First-principles data

Within DFT (PBEsol), the band of the Si-O stretch of OH bonded to Si (the lower in wavenumber of 2 such; 2 modes per cell) at the reacting site after the step O-Ru(C5H5)* + HCOOH → O-Ru(O2CH)* + CpH (earlier: RuCp2 binds at O-H and loses Cp as CpH) on OH-terminated α-cristobalite SiO2(101) with 4.9 single Si-OH groups per nm² (1.6 nm² surface cell) (remark: the product may have lower forms) is found to have a mean length of the bonds involved in the stretch of 1.639 Å.
The band of the antisymmetric Si-C stretch of C bonded to four Si (mixed with the Si-Cl stretch of Cl bonded to Si; the lower in wavenumber of 2 such; one mode per cell) at the reacting site after the step SiH2Cl2(g) → SiH2Cl* + Cl* (at the two atoms of one dimer (bare Si and bare C)) on otherwise H-covered Si(001)-2×1 (2.4 nm² cell) was studied in rev-vdW-DF2 (remark: the product may have lower forms), where its mean length of the bonds involved in the stretch equals 1.994 Å.
Within DFT (PBEsol), the band of the Si-N stretch of NH2 bonded to Si (mixed with the motion of the slab's own bonds; 6 modes per cell) at the reacting site before the step N-MoF5* + N2H4 → N-MoF4(NHNH2)* + HF (earlier: MoF6 binds at N-H and loses F as HF; one surface proton had also moved) on β-Si3N4(0001) with NH2 and NH coverages of 6.0 and 6.0 nm⁻² (1.5 nm² surface cell) is found to have a mean length of the bonds involved in the stretch of 1.720 Å.
The band of the symmetric Mo-C stretch of C bonded to Mo and O (one mode per cell) at the reacting site after the step Mo(CO)6 → Mo(CO)5* + CO* on bare Al(111) surface (1.1 nm² surface cell) was studied in r2SCAN+rVV10 (remark: the product may have lower forms), where its mean length of the bonds involved in the stretch equals 2.011 Å and its longitudinal Cartesian force constant between the bonded atoms equals 9.0 eV/Å².
The band of the C-O stretch of O bonded to C and Ru (the lower in wavenumber of 2 such; one mode per cell) at the reacting site after the step W(CO)6 → W(CO)5* + CO* on bare Ru(0001) surface (1.0 nm² surface cell) was studied in r2SCAN+rVV10 (remark: the product may have lower forms), where its mean length of the bonds involved in the stretch equals 1.226 Å and its longitudinal Cartesian force constant between the bonded atoms equals 54.6 eV/Å².
Within rev-vdW-DF2, the band of the Hf-Cl stretch of Cl bonded to Hf (one mode per cell) at the reacting site after the step HfCl4 → HfCl3* + Cl* on bare W(110) surface (1.1 nm² surface cell) (remark: the product may have lower forms) is found to have a mean length of the bonds involved in the stretch of 2.342 Å.
Within r2SCAN+rVV10, the band of the antisymmetric Mo-C stretch of C bonded to three Mo, O and W (the highest in wavenumber of 3 such; one mode per cell) at the reacting site after the step W(CO)6 → W(CO)5* + CO* on bare Mo(110) (1.1 nm² cell) (remark: the product may have lower forms) is found to have a mean length of the bonds involved in the stretch of 2.162 Å, a longitudinal Cartesian force constant between the bonded atoms of 5.5 eV/Å² and a share of the assigned vibration in the band of 39 %.
Within DFT (PBEsol), the band of the O-H stretch of hydrogen-bonded OH bonded to two Al (mixed with the O-H stretch of weakly hydrogen-bonded OH bonded to two Al; one mode per cell) at the reacting site after the step O-H* + SiH2Cl2 → O-SiH2Cl* + HCl on hydroxylated α-Al2O3(0001), with 15.3 bridging OH per nm² (1.4 nm² cell) (remark: the product may have lower forms) is found to have a mean length of the bonds involved in the stretch of 0.973 Å.
Within r2SCAN+rVV10, the band of the C-O stretch of CO bonded to Ni (one mode per cell) at the reacting site after the step Ni(CO)4 → Ni(CO)3* + CO* on bare Rh(111) (1.0 nm² cell) (remark: the product may have lower forms) is found to have a mean length of the bonds involved in the stretch of 1.138 Å and a longitudinal Cartesian force constant between the bonded atoms of 111.3 eV/Å².
Within DFT (PBEsol), the band of the symmetric C-H stretch of CH3 bonded to Si (the lower in wavenumber of 2 such; one mode per cell) at the reacting site after the step SiMe3Cl → SiMe3* + Cl* on adsorbate-free monoclinic HfO2(-111) (1.3 nm² surface cell) (remark: the product may have lower forms) is found to have a mean length of the bonds involved in the stretch of 1.111 Å.
Within r2SCAN+rVV10, the band of the C-H stretch of CH3 bonded to N (the higher in wavenumber of 2 such; 2 modes per cell) at the reacting site after the step SiMe3* → SiMe2* + Me* (earlier: SiMe3(NMe2) dissociates at its bond to NMe2) on bare Ir(111) surface (1.0 nm² surface cell) (remark: the product may have lower forms) is found to have a mean length of the bonds involved in the stretch of 1.097 Å and a longitudinal Cartesian force constant between the bonded atoms of 28.8 eV/Å².
Within DFT (PBEsol), the band of the symmetric Si-C stretch of CH3 bonded to Si (one mode per cell) at the reacting site after the step S-H* + SiMe3(NMe2) → S-SiMe3* + HNMe2 on zinc-blende ZnS(110), with one H2S for each top Zn, a third of them split into SH and H (1.2 nm² cell) (remark: the product may have lower forms) is found to have a mean length of the bonds involved in the stretch of 1.862 Å.
Within r2SCAN+rVV10, the band of the Ga-O stretch of O bonded to Ga and Si (one mode per cell) at the reacting site after the step O-SiH2(NHtBu)* + H2O → O-SiH2(OH)* + tBuNH2 (earlier: SiH2(NHtBu)2 binds at O-H and loses NHtBu as tBuNH2) on a-InGaZnO4 with 6.9 surface OH sites per nm² (1.2 nm² surface cell) (remark: one small patch, and a learned potential made the glass; the product may have lower forms) is found to have a mean length of the bonds involved in the stretch of 1.804 Å, a longitudinal Cartesian force constant between the bonded atoms of 16.8 eV/Å² and a share of the assigned vibration in the band of 66 %.